WC run on CuAsN2 (P1) finished: DOS near EF (about ±0.4 eV) = 0.444 states/eV per atom
HSE06 run on ZrIn2Ga (I4/mmm) finished: DOS near EF (about ±0.2 eV) = 0.246 states/eV per atom, avg. Fermi velocity vF = 8.618 10⁵ m/s, Hill-averaged shear modulus GH = 65.36 GPa, Hill Young's modulus EH = 158.9 GPa, elastic constant C11 = 162.8 GPa, elastic constant C12 = 86.30 GPa
r2SCAN run on Ca2AlBiO6 (I4/m) finished: conduction-band effective mass = 0.41 m_0
optB88-vdW run on Li2CdGeSe3Te (Cm) (remark: doubtful: it includes the strain energy of another functional's geometry) finished: E_form = -0.71 eV/atom
HSE06 run on H4CrO2Cl2 (C2/m), parallel magnetic moments finished: calculated band gap = 3.49 eV
PET-OMat-S (machine-learned potential) run on Rb2TeCl4I2 (I4/m) finished: volume = 39.6 Å³ per atom
PBEsol run on Ge2SnSiO8 (Pmmm), under uniaxial strain of +1% in the [001] direction finished: conduction-band effective mass = 0.24 m_0
PBEsol run on Cd2Ge2PBi2As (P1), P1-ordered, unlike-pair fraction 50% finished: volume = 28.2 Å³ per atom
MACE-MPA-0 (machine-learned potential) run on Mn3Fe4Co (P2/m), at 10 GPa finished: volume = 10.5 Å³ per atom
HSE06 run on Li3PSe4 (lithium tetraselenophosphate) (Pmn2_1), -1.6% isotropic strain within the (010) plane finished: volume = 22.8 Å³ per atom
HSE06 run on Cu2In3Si2 (C2/m) (remark: doubtful: it relaxed to a cell whose proportions differ from the given one's by over 8%) finished: E_form = 0.23 eV/atom
SevenNet-0 (machine-learned potential) run on PbLa2Se3 (P-3m1) finished: minimum optical phonon frequency ω_min at the Γ point (imaginary modes negative) = 27.85 cm-1